Crystal	Theory	Remark	0 K thermochemical limit for the reaction [eV]
the gas-phase dissociative electron attachment e⁻ + Zr(OMe)4(CO) → Zr(OMe)3(CO)⁻ + OCH3	PBE0-D3(BJ)//ωB97X-D3(BJ)	not checked against measurements	3.05